Simulation summary

DFT-PBEsol predicts that a (10-11)-oriented surface of Hf3N2 [R-3c, no. 167] (6.8 Å thick) has a density of states within about 0.2 eV of the Fermi level of 0.608 states/eV per atom. DFT (r2SCAN) gives FeCo3Pd3 [Imm2] a density of states within about 0.2 eV of the Fermi level of 0.643 states/eV per atom, a spin polarisation near the Fermi level of -60.36 % and a largest spin moment on one atom of 3.105 μB. DFT (LDA) gives a film with its surfaces parallel to the (100) planes of HfTi2Al2 (ca. 7 Å thick, in the ordered crystal's own setting, outermost Al sites occupied by Mg) (remark: doubtful) a density of states within about 0.2 eV of the Fermi level of 1.452 states/eV per atom. DFT (r2SCAN) predicts that Sr2Cu [I4/mmm] has a density of states within about 0.2 eV of the Fermi level of 0.973 states/eV per atom and a mean Fermi velocity of 4.017 10⁵ m/s. DFT (r2SCAN) gives a film with its surfaces parallel to the (010) planes of Zr2ZnAl (thickness: approx. 8 Å, indexing: ordered cell) a density of states within about 0.2 eV of the Fermi level of 1.015 states/eV per atom. HISS predicts that a (001)-oriented surface of CaLaSe2 [I4_1/amd, no. 141] (14.8 Å thick) (remark: doubtful: the k-mesh, or the interpolation on it, may be too coarse) has a density of states within about 0.2 eV of the Fermi level of 0.255 states/eV per atom. DFT (r2SCAN) predicts that the (11-20) surface of HfInSe2 [R3m] (7.2 Å film) has a density of states within about 0.2 eV of the Fermi level of 0.487 states/eV per atom. DFT (r2SCAN) predicts that a 2D sheet of SnMoS3Se [C2/m, no. 12] (thickness 1 layer) has a density of states within about 0.2 eV of the Fermi level of 0.341 states/eV per atom. hybrid DFT (HSE06) gives a (11-20)-oriented surface of PdNi3GeSi [P3m1, no. 156] (7.9 Å thick) a density of states within about 0.2 eV of the Fermi level of 0.408 states/eV per atom. DFT (r2SCAN) predicts that the (100) surface of FePd3 [I4/mmm] (5.8 Å film) has a density of states within about 0.2 eV of the Fermi level of 0.582 states/eV per atom, a spin polarisation near the Fermi level of -42.58 % and a largest spin moment on one atom of 3.650 μB. DFT (LDA) predicts that a (001)-oriented surface of WIr8 [I4/mmm, no. 139] (3.8 Å thick) (remark: doubtful) has a density of states within about 0.2 eV of the Fermi level of 1.702 states/eV per atom. hybrid DFT (HSE06) gives Hf3TiPd2 [P4mm, no. 99] a density of states within about 0.2 eV of the Fermi level of 0.499 states/eV per atom. DFT (r2SCAN) predicts that a (101)-oriented surface of Ti4Co5Ag [P4/mmm, no. 123] (11.7 Å thick) (remark: doubtful) has a density of states within about 0.2 eV of the Fermi level of 0.471 states/eV per atom, a spin polarisation near the Fermi level of 35.32 % and a largest spin moment on one atom of 1.890 μB. hybrid DFT (HSE06) gives ZrTiSn [I4/mmm] a density of states within about 0.2 eV of the Fermi level of 0.409 states/eV per atom, a spin polarisation near the Fermi level of -16.43 % and a largest spin moment on one atom of 1.034 μB. SOGGA predicts that a (100)-oriented surface of ThPt2B2C [I4/mmm, no. 139] (5.7 Å thick) has a density of states within about 0.2 eV of the Fermi level of 0.563 states/eV per atom. vdW-DF-cx gives a (110)-oriented surface of ScZrRuGa [P4mm, no. 99] (11.5 Å thick) a density of states within about 0.2 eV of the Fermi level of 0.666 states/eV per atom. r2SCAN+SOC gives LaRu2GeP [I4mm, no. 107] a density of states within about 0.2 eV of the Fermi level of 0.423 states/eV per atom. DFT-PBEsol gives the (100) surface of Hf3CoGe2 [Pnma] (10.5 Å film) a density of states within about 0.2 eV of the Fermi level of 0.686 states/eV per atom. DFT (LDA) gives Ni3Al2 [Fdd2, no. 43] a density of states within about 0.2 eV of the Fermi level of 0.550 states/eV per atom. DFT (r2SCAN) gives a (110)-oriented surface of MgSc2Zn [Fm-3m, no. 225] (4.8 Å thick) a density of states within about 0.2 eV of the Fermi level of 1.027 states/eV per atom. DFT-PBEsol predicts that a (100)-oriented surface of Ta2WB2 [P4/mbm, no. 127] (15.2 Å thick) has a density of states within about 0.2 eV of the Fermi level of 0.412 states/eV per atom. r2SCAN+SOC predicts that TaSn [P2_13, no. 198] has a density of states within about 0.2 eV of the Fermi level of 0.336 states/eV per atom. MS1 gives RhPt2Bi4 [C2/m, no. 12] a density of states within about 0.2 eV of the Fermi level of 0.483 states/eV per atom. DFT-PBEsol gives the (110) surface of Zr2RuZn [P4/mmm] (11.5 Å film) a density of states within about 0.2 eV of the Fermi level of 0.558 states/eV per atom. hybrid DFT (HSE06) gives the (010) surface of NbCoAs [Pnma] (5.6 Å film) a density of states within about 0.2 eV of the Fermi level of 0.460 states/eV per atom. DFT (r2SCAN) predicts that a (001) film of Mg3PtPd (about 9 Å thick ({110} on the underlying tetragonal axes), with Li for the outermost Mg) has a density of states within about 0.2 eV of the Fermi level of 0.337 states/eV per atom. HISS predicts that PdPt2NiGe2 [P3m1, no. 156] has a density of states within about 0.2 eV of the Fermi level of 0.241 states/eV per atom. WC gives a film with its surfaces parallel to the (010) planes of LaCo2Zn5 (thickness: approx. 7 Å, indexing: ordered cell) (remark: doubtful) a density of states within about 0.2 eV of the Fermi level of 0.605 states/eV per atom. r2SCAN+D3(BJ)-ATM+SOC predicts that SrLa5In4 [P4/mmm, no. 123] has a density of states within about 0.2 eV of the Fermi level of 0.800 states/eV per atom. DFT-PBEsol gives LiVTiSe4 [Cm, no. 8] a density of states within about 0.2 eV of the Fermi level of 0.508 states/eV per atom, a spin polarisation near the Fermi level of 39.98 %, a shear modulus (Hill average) of 25.72 GPa, a Young's modulus (Hill average) of 63.13 GPa, a largest spin moment on one atom of 1.381 μB and a Poisson's ratio (Hill average) of 0.227. DFT-PBEsol predicts that a (010)-oriented surface of Co2PtNi3 [Amm2, no. 38] (5.1 Å thick) has a density of states within about 0.2 eV of the Fermi level of 1.493 states/eV per atom, a spin polarisation near the Fermi level of -78.30 % and a largest spin moment on one atom of 2.007 μB. DFT-PBEsol gives Ga2PSb [C2/m, no. 12] a density of states within about 0.2 eV of the Fermi level of 0.424 states/eV per atom and a mean Fermi velocity of 9.122 10⁵ m/s.